Calculated properties

r2SCAN ΔSCF gives a metal with a share of the trapped electrons at interstitial H (charge -1; with two electrons trapped on metals) in a-GaZnO (Ga:Zn = 2:1) (remark: not checked against measurements; a learned potential made the glass; some sites may ionize in a larger cell; some sites aren't minima in HSE06; most sites include a lasting rearrangement of the glass) a 1σ spread of the Zn 2p core-level binding-energy shift over 21 sites where that atom is Zn of 0.31 eV. LAK ΔSCF on r2SCAN geometries gives the nearest metal to an H on metal at interstitial H (charge -1) in amorphous Ga-Zn oxide (Ga:Zn = 1:1) (remark: not checked against measurements; a learned potential made the glass; some sites aren't minima in HSE06; some sites include a lasting rearrangement of the glass; most sites probably have a lower form) a 1σ spread of the Zn 2p core-level binding-energy shift over 25 sites where that atom is Zn of 0.31 eV. LAK ΔSCF on r2SCAN geometries predicts that the metal atom (of those within 4 Å) whose 1s level changes most at an O vacancy (charge +2) in a-In–Ga–Zn–O with cation ratio In:Ga:Zn = 2:1:1 (remark: not checked against measurements; a learned potential made the glass; some sites aren't minima in HSE06; most sites include a lasting rearrangement of the glass) has a 1σ spread of the Zn 2p core-level binding-energy shift over 12 sites where that atom is Zn of 0.28 eV.